DFT results

Compound & Space group & Functional & Result \\
\hline
NbNiCa$_{2}$O$_{6}$ & P2$_{1}$/m & r²SCAN+U & shear elastic modulus 64.7 GPa; Young's modulus E 171 GPa; Poisson ratio (ν) 0.32; ρ 4.76 g/cm3; modulus of hydrostatic compression 158 GPa; universal elastic anisotropy (A$_{U}$) 1.3 \\
Ta$_{3}$YN$_{6}$ & P2$_{1}$/m & r2SCAN & electron effective mass along b 0.43 m_e; electron effective mass m* along a direction tilted 12° from the reciprocal axis a* 0.49 m_e; m$_{e}$* at 12° from c 3.6 m_e \\
Al$_{4}$Fe$_{7}$Ge$_{6}$ & Im-3m & r2SCAN & average Bader charge of Fe -0.17 e; average Bader charge of Al 1.39 e; average Bader charge of Ge -0.74 e \\
CuCs$_{2}$AsO$_{4}$ & P2$_{1}$/m & r2SCAN & electron band mass 0.64 m_e \\